Computed values

CSi7 (#115)
functional: GFN1-xTB (tight binding)
elastic stiffness constant C33: 154.3 GPa
elastic stiffness constant C44: 67.30 GPa
Poisson's ratio νH in the Hill approximation: 0.282
empirically estimated Vickers hardness: 8.218 GPa
aggregate compressional wave velocity VP: 8.834 km/s
isotropic aggregate VS: 4.864 km/s